Computed values

DFT-LDA predicts that triclinic C$_4$H$_6$N$_4$O$_3$S$_2$ (#2) (-1.5% isotropic strain within the (100) plane) (remark: doubtful) has a directionally averaged hole effective mass (harmonic mean) of 5.614 m0.
DFT (PBEsol) gives double perovskite Ba$_2$YNbO$_6$ (+1.6% isotropic strain within the (001) plane) (remark: doubtful) a directionally averaged hole effective mass (harmonic mean) of 1.427 m0.
DFT (PBEsol) predicts that γ-Mg$_2$GeO$_4$ (under an applied pressure of 2.5 GPa) (remark: doubtful) has a directionally averaged hole effective mass (harmonic mean) of 0.899 m0.
MS2 predicts that orthorhombic InAl$_3$P$_3$Sb (#25) (remark: doubtful) has a directionally averaged hole effective mass (harmonic mean) of 0.309 m0.
vdW-DF-cx predicts that rhombohedral NaNCO (#160) has a directionally averaged hole effective mass (harmonic mean) of 2.447 m0.
SCAN+rVV10 predicts that monoclinic TiPtS$_3$Se (#6) has a directionally averaged hole effective mass (harmonic mean) of 0.877 m0.
r²SCAN+D3(BJ) predicts that C6Br6 (P21/c) (+1.5% biaxial strain in the (100) plane) has a directionally averaged hole effective mass (harmonic mean) of 2.000 m0, a ΔE vs. the undeformed cell of 0.444 meV atom⁻¹ and a mean in-plane stress σ$_∥$ (positive = tensile) of 0.236 GPa.
PBEsol+D3(BJ) predicts that CB4Cl6O (R3m) (+3% shear strain between [0001] and [11-20]) (remark: doubtful) has a directionally averaged hole effective mass (harmonic mean) of 4.188 m0.
r²SCAN+D4 gives triclinic C$_7$H$_6$N$_4$Se$_3$ (#2) (remark: doubtful) a directionally averaged hole effective mass (harmonic mean) of 4.272 m0.
DFT-LDA predicts that triclinic C$_{14}$H$_{12}$F$_{12}$I$_2$N$_2$ (#2) (remark: doubtful) has a directionally averaged hole effective mass (harmonic mean) of 3.304 m0.
r2SCAN meta-GGA predicts that rhombohedral ordered ZnS$_{0.5}$Se$_{0.5}$ (#160) (under an applied pressure of 4.5 GPa) has a directionally averaged hole effective mass (harmonic mean) of 0.337 m0.
DFT (PBEsol) gives tetragonal Sr$_4$PbS$_5$ (#139) a directionally averaged hole effective mass (harmonic mean) of 0.226 m0.
DFT (PBEsol) predicts that rhombohedral H$_4$MnAs$_3$NS$_6$ (#146) (+2.25% isotropic strain within the (0001) plane) (remark: doubtful) has a directionally averaged hole effective mass (harmonic mean) of 1.386 m0.
r2SCAN meta-GGA gives trigonal MgCd$_3$Zn$_2$S$_6$ (#156) (-3% isotropic strain within the (11$\bar{2}$0) plane) a directionally averaged hole effective mass (harmonic mean) of 0.598 m0, a ΔE vs. the undeformed cell of 12.28 meV atom⁻¹ and a mean in-plane stress σ$_∥$ (positive = tensile) of -2.597 GPa.
r²SCAN+rVV10 gives trigonal Yb$_2$O$_2$S (#164) (under an applied pressure of 6 GPa) (remark: 4f levels left out) a directionally averaged hole effective mass (harmonic mean) of 0.885 m0.
r2SCAN meta-GGA predicts that orthorhombic PbZn$_3$Se$_3$Te (#25) has a directionally averaged hole effective mass (harmonic mean) of 0.768 m0.